Simulation summary

According to HSE, boron replacing tellurium (BTe) in rhombohedral antimony(III) telluride (on the 6c site with 3 Sb neighbours at a mean 3.00 Å) (remark: this method missed its lab check) has a maximum stable charge state, q_max of 0.00 e. At the HSE level, (CH₃)_Te in free-standing monolayer 2H-MoTe₂ shows a highest thermodynamically stable charge state of 1 e and a smallest stable q (signed) of -1 e. At the r2SCAN with HSE06 band edges level, Cu on Hf's site in monoclinic HfO2 (P21/c) (remark: a further charge may be stable; this method missed its lab check) shows a maximum stable charge state, q_max of 2 e. At the DD-RSH-CAM level, selenium replacing oxygen (SeO) in rhombohedral BTO (R3m, no. 160) (remark: a further charge may be stable) shows a maximum stable charge state, q_max of 4 e and a lowest value of q among the stable charge states of 0.00 e. According to DD-RSH-CAM, iron replacing gallium (FeGa) in cubic AlGa₃P₄ (P4̄3m, no. 215) (an ordered alloy) (remark: this method missed its lab check) has a maximum stable charge state, q_max of 0.00 e and a lowest value of q among the stable charge states of -1 e. According to r2SCAN+rVV10 with HSE06 band edges, palladium replacing zinc (PdZn) in tetragonal MgSe₂Zn (P4̄m2, no. 115) (an ordered alloy) has a maximum stable charge state, q_max of 1 e. According to HSE, calcium replacing indium (CaIn) in cubic Al₃InP₄ (P4̄3m, no. 215) (an ordered alloy) (remark: a lower state may be missing; a charge may not be stable; a further charge may be stable; not checked against measurements) has a maximum stable charge state, q_max of 1 e. According to r2SCAN with HSE06 band edges, boron replacing arsenic (BAs) in cubic Al₈As₇Sb (F4̄3m, no. 216) (an ordered alloy, on the 4b site with 4 Al neighbours at a mean 2.48 Å) (remark: a further charge may be stable) has a maximum stable charge state, q_max of -1 e and a lowest value of q among the stable charge states of -2 e. According to DD-RSH-CAM, beryllium replacing titanium (BeTi) in cubic STO (Pm3̄m, no. 221) (remark: a further charge may be stable) has a maximum stable charge state, q_max of 2 e and a lowest value of q among the stable charge states of -2 e. According to r2SCAN with HSE06 band edges, Ni on Y's site in YAG (Y3Al5O12) (Ia-3d) (remark: a further charge may be stable; this method missed its lab check) has a maximum stable charge state, q_max of 2 e and a lowest value of q among the stable charge states of -2 e. At the HSE level, nitrogen replacing selenium (NSe) in cubic MgSe₈Zn₇ (F4̄3m, no. 216) (an ordered alloy, on the 16e site with 3 Zn + 1 Mg neighbours at a mean 2.47 Å) (remark: a further charge may be stable; not checked against measurements) shows a maximum stable charge state, q_max of 0.00 e and a lowest value of q among the stable charge states of -1 e. According to r2SCAN with HSE06 band edges, indium replacing zinc (InZn) in cubic MgSe₄Zn₃ (P4̄3m, no. 215) (an ordered alloy) (remark: a further charge may be stable; this method missed its lab check) has a maximum stable charge state, q_max of 1 e and a lowest value of q among the stable charge states of 0.00 e. At the DD-RSH-CAM level, rhodium replacing germanium (RhGe) in cristobalite-like germanium diselenide (I4̄2d, no. 122) shows a maximum stable charge state, q_max of 1 e and a lowest value of q among the stable charge states of -3 e. At the HSE level, phosphorus replacing molybdenum (PMo) in 2H-molybdenum diselenide (P6₃/mmc, no. 194) (remark: this method missed its lab check) shows a maximum stable charge state, q_max of 0.00 e. At the HSE level, a sodium interstitial (Naᵢ) in alpha-germanium telluride (remark: a lower state may be missing; a further charge may be stable; this method missed its lab check) shows a maximum stable charge state, q_max of 1 e and a lowest value of q among the stable charge states of 0.00 e. According to r2SCAN with HSE06 band edges, calcium replacing yttrium (CaY) in cubic yttria (on the 8a site with 6 O neighbours at a mean 2.28 Å) (remark: this method missed its lab check) has a maximum stable charge state, q_max of 1 e. According to DD-RSH-CAM, silver replacing silicon (AgSi) in hafnon (hafnium silicate) (remark: a further charge may be stable) has a maximum stable charge state, q_max of 1 e and a lowest value of q among the stable charge states of -3 e. According to r2SCAN with HSE06 band edges, antimony replacing gallium (SbGa) in luzonite AlAs₄Ga₃ (P4̄3m, no. 215) (an ordered alloy) has a maximum stable charge state, q_max of 2 e and a lowest value of q among the stable charge states of 0.00 e. According to r2SCAN+rVV10 with HSE06 band edges, interstitial Li in Bi3SbTe6 (R-3m) (an ordered alloy) (remark: a lower state may be missing; this method missed its lab check) has a maximum stable charge state, q_max of 1 e and a lowest value of q among the stable charge states of 0.00 e. According to HSE, iridium replacing indium (IrIn) in wurtzite indium nitride (remark: this method missed its lab check) has a maximum stable charge state, q_max of 2 e and a lowest value of q among the stable charge states of 0.00 e. According to r2SCAN with HSE06 band edges, Ba on Ca's site in CaF2 (Fm-3m) has a maximum stable charge state, q_max of 0.00 e and a lowest value of q among the stable charge states of -1 e. According to DD-RSH-CAM, interstitial W in GaAlSb2 (P-4m2) (an ordered alloy) (remark: a lower state may be missing; a charge may not be stable; this method missed its lab check) has a maximum stable charge state, q_max of 2 e. At the r2SCAN with HSE06 band edges level, lead replacing aluminum (PbAl) in monoclinic Al₇N₈Sc (Cm, no. 8) (an ordered alloy, on the 2a site with 4 N neighbours at a mean 1.91 Å) (remark: this method missed its lab check) shows a maximum stable charge state, q_max of 1 e. According to DD-RSH-CAM, O on F's site in rutile MgF2 (P42/mnm) (remark: the carriers may be the host's own; a charge may not be stable; a further charge may be stable; this method missed its lab check) has a maximum stable charge state, q_max of 3 e. According to HSE, a manganese interstitial (Mnᵢ) in α-tin monoxide (P4/nmm, no. 129) (remark: a lower state may be missing; a charge may not be stable; this method missed its lab check) has a maximum stable charge state, q_max of 2 e. According to DD-RSH-CAM, rhenium replacing zinc (ReZn) in sphalerite zinc selenide (remark: a charge may not be stable) has a maximum stable charge state, q_max of 3 e. At the DD-RSH-CAM level, a platinum interstitial (Ptᵢ) in c-boron arsenide (remark: a lower state may be missing; a further charge may be stable; this method missed its lab check) shows a maximum stable charge state, q_max of 1 e and a lowest value of q among the stable charge states of 0.00 e. At the r2SCAN with HSE06 band edges level, nickel replacing titanium (NiTi) in anatase titanium dioxide (I4₁/amd, no. 141) (remark: a further charge may be stable; a charge may not be stable; the carriers may be the host's own; this method missed its lab check) shows a maximum stable charge state, q_max of 4 e. According to r2SCAN+rVV10 with HSE06 band edges, Be on Hf's site in 1T-HfS2 (P-3m1) (remark: a further charge may be stable) has a maximum stable charge state, q_max of 0.00 e and a lowest value of q among the stable charge states of -2 e. At the HSE level, fluorine replacing phosphorus (FP) in zincblende boron phosphide (F4̄3m, no. 216) (remark: a charge may not be stable) shows a maximum stable charge state, q_max of 2 e. At the r2SCAN with HSE06 band edges level, interstitial Pd in wurtzite BeO (P63mc) (remark: a further charge may be stable; a lower state may be missing) shows a maximum stable charge state, q_max of 4 e and a lowest value of q among the stable charge states of -4 e. At the r2SCAN with HSE06 band edges level, sodium replacing indium (NaIn) in tetragonal AlInP₂ (P4̄m2, no. 115) (remark: a further charge may be stable) shows a maximum stable charge state, q_max of 1 e and a lowest value of q among the stable charge states of -2 e.